the study of adsorption in HSE06 (starting from r2SCAN's structures) predicts that the (-121) surface of N9ScTi9 (#2) has an adsorption energy of O by HSE06 of -2.428 eV.

r2SCAN gives Ba3GaO (#221) (remark: the magnetic order is undecided) a largest atomic moment of 0.32 μB, a magnetisation of 0.05 T, a size of the spin polarisation at Fermi level of 39 % and a lead of parallel spins over the best other order of 4 meV per magnetic atom.

HSE06 predicts that LiO2Ta (#194) has a theoretical least direct gap of 2.84 eV.

HSE06 predicts that O4TaV (#109) has a largest atomic moment of 1.54 μB, a magnetisation of 0.35 T and a lead of parallel spins over the best other order of 3 meV per magnetic atom.